MgNiAs (space group F4̄3m) by r²SCAN+rVV10 -> E_f -0.5 eV atom⁻¹
YNb₂C₃ (space group P6₃/mmc) by r²SCAN -> E_f -0.5 eV atom⁻¹
BaZnAl₄Si₂ (space group R3m) by r²SCAN -> E_f -0.1 eV atom⁻¹
Hf8Hg3B4Bi5 (space group P-6m2) by r²SCAN+rVV10 -> E_f -0.5 eV atom⁻¹
BaSiP₂ (space group C2/c) by r²SCAN -> E_f -0.9 eV atom⁻¹
SrZr4SbN2 (space group Cmcm) by r²SCAN -> E_f -1.3 eV atom⁻¹
CsAuU₂V₂O₁₂ (space group Pc) by r²SCAN -> E_f -2.7 eV atom⁻¹
MnPt₅ (space group Cmmm) by r²SCAN -> E_f -0.4 eV atom⁻¹
Li₂Mo₃Te₄ (space group P1̄), no spin by r²SCAN+rVV10 -> E_f -0.6 eV atom⁻¹
Zr₂O (space group Imma) by r²SCAN -> E_f -1.9 eV atom⁻¹
ordered PtGe₀.₅Si₀.₅ (space group Pmn2₁) by r²SCAN -> E_f -0.6 eV atom⁻¹
SnSiSeS (space group P2₁/m) by r²SCAN+rVV10 -> E_f -0.2 eV atom⁻¹
HgZn₄SeS₄ (space group I4̄) by r²SCAN+rVV10 -> E_f -0.8 eV atom⁻¹
ordered Mg₀.₂₅Zn₀.₇₅O (space group Pmn2₁) by r²SCAN+rVV10 -> E_f -2.0 eV atom⁻¹
Ag₅Sb₄O₁₂ (space group R3m) by r²SCAN -> E_f -1.0 eV atom⁻¹
Y₃NiPd (space group C2/m) by r²SCAN -> E_f -0.5 eV atom⁻¹